DFT results

* MnFe₂Ni₃ (P2/m): PET-OMat-S (machine-learned potential) bulk modulus B 119 GPa
* RuPdNi₂Si₂ (P4mm): hybrid DFT (HSE06) bulk modulus B 232 GPa